First-principles data

According to transition-state theory on optB88-vdW//r²SCAN+rVV10, (cyclopentadienyl)tris(dimethylamido)hafnium adsorbed on a full inhibitor layer of trimethoxy(phenyl)silane (bound by SiPh(OMe)3 + H* → SiC8H11O2* + CH4O; 2.5 per nm²) on amorphous HfO2 with 6.7 OH/nm² (1.19 nm² supercell) (remark: not checked against measurements; one patch of a glass that a learned potential made; with estimated vibrations) has a Arrhenius activation energy of molecular desorption (250 °C) of 0.95 eV, a log10 of the rate constant of molecular desorption in s⁻¹ (150 °C) of 7.8, a log10 of the rate constant of molecular desorption in s⁻¹ (250 °C) of 9.9 and a log10 of the rate constant of molecular desorption in s⁻¹ (350 °C) of 11.4.